Computed values

| crystal | space group | system | theory | theoretical band gap after complete Na removal [eV] |
|---|---|---|---|---|
| monoclinic Na4Cu2NiF10 | P21, monoclinic | element: Na | DFT-r2SCAN | 0.11 |